the gas-phase reaction HfCl(OiPr)3 → HfCl(OiPr)2 + OiPr was studied in PBE0-D3(BJ), where its Hf-O internuclear distance to the outgoing ligand in the undissociated reactant equals 1.899 Å, its Σ(Wiberg-Mayer bond orders) to the leaving ligand equals 1.03, its relaxed bond force constant k_relaxed for the bond that dissociates equals 416 N/m, its Σq_Bader over the atoms of the leaving ligand, reactant state equals -0.64 e and its vertical electronic dissociation energy (unrelaxed fragments) equals 528 kJ mol⁻¹.
Within PBEsol ΔSCF on r²SCAN geometries, an O atom (bonded to 3 Hf at 1.99 to 2.23 Å; 2.2 Å from the defect's centre; 3.8 Å into the monoclinic HfO2(010) from the electrode's outer plane) at an O vacancy (1.6 Å into the monoclinic HfO2(010) from the electrode's outer plane) in a stack of monoclinic HfO2(010) between TiN(001) electrodes with 7.5 more O per nm² (remark: atoms' shifts narrowly missed their lab check; one small model of the interface; a lower structure may be missing) is found to have a defect-induced shift in the O 1s binding energy of the same atom of 0.43 eV, an O 1s core-level shift in the initial-state approximation, with respect to the same atom in the absence of the defect of 0.49 eV and a final-state term of ΔE_B(O 1s) relative to the same atom in the defect-free model of -0.06 eV.
Within DFT-r2SCAN, an In atom (with a share of the trapped electrons; neighbours O at 2.20, 2.24, 2.27 and 2.33 Å; nearest metal Zn at 2.77 Å; 1.72 Å from the defect) at an O vacancy (charge 0; the missing O was bonded to 2 In and 2 Zn; nearest metals Zn at 1.7 Å, In at 1.7 Å, In at 2.3 Å, Zn at 3.0 Å and Ga at 3.5 Å) in non-crystalline In–Ga–Zn oxide with [In]:[Ga]:[Zn] = 1:1:2 (remark: a learned potential made the glass; the structure isn't a minimum in HSE06) is found to have a number of s electrons gained within the atom's sphere on introducing the defect of 0.14.
Random vacancies on the Pt sublattice of cubic PtAl [P213, cubic] (12% of Pt sites, equivalent to 6.2 per 100 total lattice sites) was studied in DFT-PBEsol, where its typical spacing from one platinum atom to the closest other platinum atom equals 2.96 Å, its typical separation of Pt from its nearest Al neighbour equals 2.54 Å and its typical spacing from one aluminum atom to the closest other aluminum atom equals 2.95 Å.
A C atom (in C2H5; bonded to 2 H and C, and to Ga of the surface) of reacted AlEt3 (split into C4H10Al (on O) and C2H5 (on Ga)) on amorphous InGaZnO4 with 6.9 OH per nm² (coverage 0.86 per nm²) was studied in HSE06 ΔSCF on r²SCAN+rVV10 geometries (remark: its lab check passed, but had no case like this; one small patch, and a learned potential made the glass; the surface is metastable, as it has a lower form; other products may be lower), where its binding energy E_b of the carbon 1s level with respect to the vacuum level of the surface without adsorbates (calibrated to one measured line) equals 288.93 eV.
Within DFT-PBEsol, the band of the antisymmetric C-H stretch of CH3 bonded to O (5 modes per cell) at the reacting site after the step O-H* + Hf(OMe)4 → O-Hf(OMe)3* + MeOH on surface-hydroxylated α-Al2O3(0001) with bridge-bonded OH at an areal density of 15.3 nm⁻² (lateral cell size 1.4 nm²) (remark: not checked against measurements; the product may have lower forms) is found to have an IR band intensity per simulation cell (electric field along the surface normal) of 45 km/mol.
Within r²SCAN+rVV10, a 5-atom Co cluster on Ru(0001) (lowest heaped or upright form) is found to have a min. d(Co–Co), intracluster of 2.26 Å, a minimum distance to surface Ru atoms of 2.44 Å, a sum of the Bader charges of the cluster atoms of 0.58 e, a net Hirshfeld spin moment of the cluster of 10.3 μ_B and an E_adh (vs. isolated cluster at its as-adsorbed geometry, positive if bound) of 10.80 eV.
perovskite-type SrTiO3 in which zirconium replaces 3 of the titanium atoms in 8 formula units (1 SQS cell, stress = 0) was studied in DFT-PBEsol (remark: not checked against measurements), where its relative energy ΔE referenced to 0.625 perovskite SrTiO3 and 0.375 perovskite SrZrO3 equals 72.2 meV per formula unit.
Within ωB97X-D3(BJ), gaseous PF2Cl⁻ (doublet, anion of: chlorodifluorophosphine) is found to have a highest Hirshfeld spin population among the fluorine atoms of 0.08 and a Hirshfeld spin density on Cl of 0.04.
Within r²SCAN+rVV10, the Nb(110)/wz-Al0.67Sc0.33N(0001)/Nb(110) heterostructure under short-circuit conditions (8 cation planes thick, ordered alloy with zigzag chains of the rarer cation, bcc Nb strained to fit the film, abrupt single-domain model, planes counted from the interface that the polarization points away from) (remark: not checked against measurements; the electrode is strained by up to 5.1%) is found to have an electronic density of states D(E_F) in cation layer 1 of 0.058 per eV per cation, an electronic density of states D(E_F) in cation layer 2 of 0.0061 per eV per cation, an electronic density of states D(E_F) in cation layer 3 of 0.00094 per eV per cation, an electronic density of states D(E_F) in cation layer 4 of 0.00019 per eV per cation, an electronic density of states D(E_F) in cation layer 5 of 0.00041 per eV per cation and an electronic density of states D(E_F) in cation layer 6 of 0.0022 per eV per cation.
L12 ZrRh3 [Pm-3m] was studied in r²SCAN with spin–orbit coupling + Boltzmann transport (remark: the same calculation in r2SCAN missed its lab check), where its phonon-limited electrical resistivity at 295 K equals 12.0 micro-ohm cm, its phonon-limited electrical resistivity at 373 K equals 15.3 micro-ohm cm and its phonon-limited electrical resistivity at 673 K equals 27.6 micro-ohm cm.
Within HSE06 on r²SCAN geometries, the 28 In atoms in non-crystalline In–Ga–Zn oxide with [In]:[Ga]:[Zn] = 2:2:1 (sample 3, generated by quenching, no defect introduced) (remark: such values missed their lab check, which had only other elements; a learned potential made the glass) is found to have a site-averaged absolute value of C_Q for ¹¹⁵In (all In sites) of 211 MHz, a mean absolute ¹¹⁵In quadrupolar coupling constant C_Q over the 6 sites coordinated by 5 O atoms of 240 MHz and a mean absolute ¹¹⁵In quadrupolar coupling constant C_Q over the 21 sites coordinated by 6 O atoms of 196 MHz.
Within DFT-PBEsol, Pd_Al–V_Al defect complex in trigonal Pd2Al3 [P-3m1, trigonal] (remark: the same calculation in r2SCAN missed its lab check on diffusion in compounds; its lowest form is 2 × Al vacancy plus Pd interstitial; a lower path may exist) is found to have a basal-plane migration energy of 1.12 eV, an activation energy for diffusion in the basal plane (formation + migration), stoichiometric crystal at 300 °C of 5.37 eV, a migration energy in the basal plane, referenced to the lowest-energy metastable state on the migration path of 0.82 eV, a saddle-point energy relative to the unreconstructed defect, in the basal plane of 0.91 eV, a migration barrier along c of 1.12 eV and an activation energy for diffusion along c (formation + migration), stoichiometric crystal at 300 °C of 5.37 eV.
A Mo atom (bonded to 6 C, and to Si of the surface) of intact adsorbed Mo(CO)6 on CoSi2(111) (bare, Si-Co-Si termination) (surface coverage 0.91 nm⁻²) was studied in PBEsol ΔSCF on r²SCAN+rVV10 geometries (remark: its lab check passed, but had no case like this; its calibration, in a metal, may not carry over; at best metastable, as a reacted form is lower; less sure for a transition metal in a compound), where its E_B(Mo 3d5/2) (E_F = 0, calibrated to one experimental line) equals 228.59 eV.
Within HSE06-D3//r²SCAN+rVV10, SiI4 adsorbed on α-cristobalite SiO2(101) with 2.4 × 10¹⁴ OSiMe3 and 2.4 × 10¹⁴ OH per cm² (associative (non-dissociative) adsorption at 0.61 nm⁻²) (remark: not checked against measurements; distant slab atoms move, so it may depend on the cell's size; one of several forms of this termination) is found to have an adsorption energy, defined as E(adsorbate/surface) − E(surface) − E(free adsorbate) of -0.76 eV.
Within r²SCAN-D4//ωB97X-D3(BJ), gaseous CoH(CO)3 (name: tricarbonylhydridocobalt) (remark: not checked against measurements; the double hybrid and the other functionals disagree) is found to have an IP_vert of 7.98 eV, an adiabatic ionization energy of 7.96 eV, an AEA of 2.13 eV and an anion vertical electron detachment energy (VEDE) of 2.62 eV.
Within harmonic transition-state theory on rev-vdW-DF2, the surface reaction HN(CH3)2_ads → CH3NHCH2_ads + H_ads on single-crystal Ni(111) (remark: this method missed its lab check on barriers) is found to have a log10 k_f(200 °C) in s⁻¹ of 5.3, a log10 k_f(300 °C) in s⁻¹ of 6.6, a log10 k_f(400 °C) in s⁻¹ of 7.5, a 300 °C reverse rate constant per site at unit coverages, log10(k/s⁻¹) of 5.6 and a log10 of the reactive sticking coefficient at 300 °C of -0.8.
An O atom (bonded to 1 In, 1 Ga and 1 Zn at 1.84 to 2.17 Å) in non-crystalline In–Ga–Zn oxide with [In]:[Ga]:[Zn] = 2:1:2 (sample 1, generated by quenching, no defect introduced) was studied in r²SCAN with semicore states (remark: such values missed their lab check; a learned potential made the glass), where its ¹⁷O NMR quadrupolar coupling parameter C_Q equals 3.57 MHz.
Within RPBE on r²SCAN+rVV10 geometries, isolated Mo atom on defective free-standing ML 1T-ZrS2 (one V_S, upper S sublayer) (remark: not checked against measurements; the top is a crossing of two electronic states; assumes that the spin changes freely) is found to have an E_b(top→bottom) through the sheet, referenced to the landing site of 1.61 eV and a through-layer migration barrier for an atom landing on the lower face, relative to its landing site of 2.27 eV.
The reaction Si-H* + MoO2Cl2 → Si-Cl* + MoHO2Cl at a full inhibitor layer of butylphosphonic acid (bound by BuPO3H2 + H* → PC4H10O3* + H2; 5.1 per nm²) on Si(100)-(2×1):H with one H per dimer atom (lateral cell area: 1.18 nm²) was studied in rev-vdW-DF2//r²SCAN+rVV10 (remark: not checked against measurements; a higher saddle may lie on the way; from a constrained structure, not a true saddle; the true top may be higher), where its transition-state energy relative to the separated reactants equals 2.54 eV, its E_TS − E_IS, with the adsorbed state as initial state (IS) equals 2.82 eV and its transition-state destabilization by the inhibitor (positive if raised), inhibited minus uninhibited surface at their respective best sites equals 1.99 eV.
The reaction HfCpCl3 → Hf(C5H5)Cl2* + Cl* (HfCpCl3 = trichloro(cyclopentadienyl)hafnium) on hydroxylated (-111) surface of monoclinic ZrO2, with 4.5 bridging OH groups per nm² (lateral cell area: 1.33 nm²) was studied in r²SCAN+rVV10 (remark: this method missed its lab check on barriers), where its transition-state energy relative to the separated reactants equals -2.16 eV.
cubic Ru2NbAl [Fm-3m, cubic] (r2SCAN lattice parameters and atomic positions) was studied in r²SCAN with spin–orbit coupling + Boltzmann transport with a constant mean free path (remark: the same calculation in r2SCAN missed its lab check; its Fermi surface is small, so slight doping could change this greatly; it has a gap, or nearly one, in some functional, so may be no metal), where its Hall carrier density at 295 K from the absolute value of the average Hall coefficient equals 0.314 ×10²² cm⁻³ and its Hall mobility at 295 K normalized to a 1 nm mean free path equals 0.888 cm² V⁻¹ s⁻¹.
hexagonal Zr6CoAs2 [P-62m, hexagonal] (r2SCAN lattice parameters and atomic positions) was studied in PBEsol + Boltzmann transport with a constant mean free path (remark: the same calculation in r2SCAN missed its lab check; so anisotropic that a polycrystal's value can lie far from the mean), where its Hall carrier density at 295 K from the absolute value of the average Hall coefficient equals 2.41 ×10²² cm⁻³ and its Hall mobility at 295 K normalized to a 1 nm mean free path equals 1.75 cm² V⁻¹ s⁻¹.
the gas-phase dissociative electron attachment e⁻ + ScH(OMe)2 → ScH(OMe) + OCH3⁻ was studied in ωB97M-V//ωB97X-D3(BJ) (remark: not checked against measurements), where its E_th (thermochemical, 0 K) equals 3.54 eV.